DFT results

With PBEsol (partly with r²SCAN force constants) + T-matrix and Boltzmann transport, we obtain for the Sb_C defect in 4H-silicon carbide (4H polytype, neutral defect on the hexagonal C site with 1 unpaired electron, orientational average) (remark: the same calculation in r2SCAN missed its lab check; leaves out scattering by the defect's spin or reorientation; rough, as it's largely extrapolated to long waves; from a small supercell, whose images affect the defect strongly; sensitive to a small gap between the defect's levels) a 300 K lattice thermal conductivity at a defect density of 1E21 cm-3 of 37.2 W/m·K.